{"formula": "orthorhombic LiMgTi4N6", "sg": "Pmmm", "xc": "r2SCAN", "heat of formation [eV atom⁻¹]": -1.7}
{"formula": "hexagonal Ba3Ti3O6(BO3)2", "sg": "P-62m", "xc": "r2SCAN+rVV10 with independent particles and HSE06's gap, at 589 nm", "refractive-index anisotropy Δn at 589 nm (when below the direct energy gap)": 0.154, "refractive index at 589 nm (for photon energies below the direct gap)": 2.11}
{"formula": "cubic In3S4", "sg": "Fd-3m", "xc": "r2SCAN", "modulus of elasticity in shear [GPa]": 11, "elastic modulus (E) [GPa]": 32}
{"formula": "CsRbPb2", "sg": "I41/acd", "case": "temperature: 300", "xc": "r2SCAN+rVV10", "phonon thermal conductivity along the c axis at 300 K from r2SCAN Boltzmann transport calculations [W m-1 K-1]": 0.24}
{"formula": "Mo2In8Ga", "sg": "P4/mmm", "xc": "r2SCAN", "magnetization M [Bohr magnetons per atom]": 0.0}
{"formula": "rhombohedral PbSnPoTe", "sg": "R3m", "xc": "HSE06", "remark": "without spin-orbit coupling", "computed band gap [eV]": 0.5}
{"formula": "orthorhombic ZnGaNOF6", "sg": "Pnma", "xc": "r2SCAN+rVV10", "modulus of elasticity in shear [GPa]": 24, "elastic modulus (E) [GPa]": 57}
{"formula": "MoGa5", "sg": "I4/mcm", "xc": "r2SCAN", "modulus of elasticity in shear [GPa]": 17, "elastic modulus (E) [GPa]": 46}
{"formula": "Y2CTe", "sg": "R-3m", "case": "temperature: 300", "xc": "Boltzmann equation in PET-MAD, on a structure that the potential relaxed and DFT didn't", "proportion of lattice thermal conductivity due to interband phonon tunnelling at 300 K (Boltzmann transport, machine-learned interatomic potential) [%]": 1.57, "MLIP-BTE ratio of four-phonon to total scattering for heat-conducting modes at T = 300 K [%]": 7.6, "phonon MFP at 50% of cumulative κL at 300 K from the Boltzmann transport equation with an MLIP [nm]": 20.4, "κph(300 K) along a from Boltzmann transport with a machine-learned force field [W m-1 K-1]": 5.29, "κ_lat along the b axis at 300 K from the phonon Boltzmann equation with a machine-learned potential [W m-1 K-1]": 5.29, "lattice contribution to the c-axis thermal conductivity at 300 K from Boltzmann transport theory with a machine learning potential (MLP) [W m-1 K-1]": 8.26}
{"formula": "orthorhombic CaVO3", "sg": "Pnma", "xc": "r2SCAN+U", "minimum optical phonon frequency at q = 0 [cm⁻¹]": 71}
{"formula": "cubic Bi2O3", "sg": "I-43d", "xc": "r2SCAN", "r2SCAN-calculated ε_inf": 4.06}
{"formula": "monoclinic Na2CdSiO4", "sg": "Pc", "case": "carriers: electrons", "xc": "HSE06", "smallest principal electron effective mass (HSE06) [mₑ]": 0.44, "largest principal electron effective mass (HSE06) [mₑ]": 0.47, "electron density-of-states effective mass (HSE06) [mₑ]": 0.45, "assured DOS mass md* for electrons from HSE06 [mₑ]": 0.45, "Nv*K* (electrons, HSE06)": 1, "assured Nv*K* for electrons (HSE06)": 1}